DFT results

When ZrAl3-type Pd₃In (+2% (100) biaxial strain) is calculated with r²SCAN, the energy difference ΔE with respect to the unstrained lattice is 6.646 meV/atom and the mean biaxial stress (tension positive) is 3.107 GPa.
When K6Ag2IBr3 in C2 is calculated with rev-vdW-DF2, the calculated smallest direct gap is 1.924 eV.
We ran HSE12s on rhombohedral InFeNAs in R3m and found that its calculated bandgap energy is 0.0 eV.
We ran HSEsol on monoclinic OsAlO₄ in P2₁/c and found that its net magnetization is 0.2 Bohr magnetons per atom.